At the DFT-r2SCAN level, the point defect Au(Ga) in β-Ga2O3 (space group C2/m) (neutral defect on the octahedrally coordinated Ga site) shows a distance from Au to O (the 4th nearest O) of 2.06 Å, a stretching force constant between Au and O (the 4th nearest O) of 10.6 eV/Å², a distance from Au to O (the 5th nearest O) of 2.46 Å, a stretching force constant between Au and O (the 5th nearest O) of 2.7 eV/Å², a distance from Au to O (the 6th nearest O) of 2.49 Å and a stretching force constant between Au and O (the 6th nearest O) of 2.9 eV/Å².